Compound; Space group; Functional; Result
Sc3CNCl2; R3m, #160; r2SCAN+rVV10; "density 3.45 g/cm³; energy above competing phases 55 meV/atom; cohesive energy 5.90 eV/atom"
nickel manganese fluoride NiMnF6; R-3, #148; r2SCAN+U; density 4.12 g/cm³